Calculated properties

Within r2SCAN meta-GGA, Hg in Cu at 600 K is found to have a segregation free energy at grain boundaries (ΔF_seg) of -0.527 eV, a most negative segregation energy of -0.887 eV and a solute relaxation volume of 9.76 Å^3.